HSE06 gives Al substituting for Co in CoF2 in P42/mnm (under -1.6% of biaxial strain in the (001) plane, 1 in 8) a theoretical E_LUMO − E_HOMO of 0.484 eV, a total spin magnetic moment of the cell of 20 Bohr magnetons and a largest single-site spin moment (m_max) of 2.647 Bohr magnetons.
PBE predicts that wolframite InTaO₄ has a theoretical bandgap energy of 3.5 eV.